First-principles data

- rhombohedral In2GaAlAs4 in R3m, Ge_Al, 1 in 4: r2SCAN lattice constant a 4.187 Å, c-axis lattice parameter 40.89 Å, doped-site bond distance d_avg, averaged over the 4 nearest neighbours 2.555 Å, relative change in volume per atom 1.011 %
- ilmenite-type MgGeO3 in R-3, Lu_Mg, 1 in 8: PBEsol lattice constant a 5.036 Å, c-axis lattice parameter 13.90 Å, doped-site bond distance d_avg, averaged over the 6 nearest neighbours 2.194 Å, relative change in volume per atom 3.902 %
- NiC4N6 in P42/mnm, B substituting for C, 1 in 16: r2SCAN lattice constant a 6.647 Å, c-axis lattice parameter 7.307 Å, doped-site bond distance d_avg, averaged over the 2 nearest neighbours 1.328 Å, relative change in volume per atom -0.026 %
- Ca3N2 in R-3c, Ag substituting for Ca, 1 in 18: r2SCAN lattice constant a 6.148 Å, c-axis lattice parameter 16.50 Å, doped-site bond distance d_avg, averaged over the 4 nearest neighbours 2.613 Å, relative change in volume per atom -0.755 %
- chalcopyrite-type CuPN2, Ru_Cu, 1 in 8: r2SCAN lattice constant a 4.491 Å, c-axis lattice parameter 7.709 Å, doped-site bond distance d_avg, averaged over the 4 nearest neighbours 2.182 Å, relative change in volume per atom 1.571 %
- orthorhombic SrSnO3 in Imma, Sc_Sn, 1 in 6: PBEsol lattice constant a 5.712 Å, lattice parameter b 8.067 Å, c-axis lattice parameter 5.765 Å, doped-site bond distance d_avg, averaged over the 6 nearest neighbours 2.076 Å, relative change in volume per atom 0.353 %
- tetragonal SrNi4P2 in P42/mnm: r2SCAN lattice constant a 7.350 Å, c-axis lattice parameter 3.498 Å, theoretical density 6.755 g cm⁻³, average nearest-neighbor distance ⟨dNN⟩ 2.372 Å, smallest interatomic separation 2.291 Å
- monoclinic Sc4NS in C2/m, B_N, 1 in 6: r2SCAN lattice constant a 11.05 Å, lattice parameter b 3.405 Å, c-axis lattice parameter 6.063 Å, doped-site bond distance d_avg, averaged over the 6 nearest neighbours 2.357 Å, relative change in volume per atom 1.569 %